Computed values

compound  symmetry  method  C11 [GPa]  C12 [GPa]  C13 [GPa]  C33 [GPa]  C44 [GPa]
BaHg2P2  I4/mmm  PET-MAD-S 1.6 (machine-learned potential)  45.60  36.67  22.84  42.28  -4.20
CoPt2Si6  P-3m1  MACE-MPA-0 (machine-learned potential)  166.8  135.8  139.5  229.5  2.68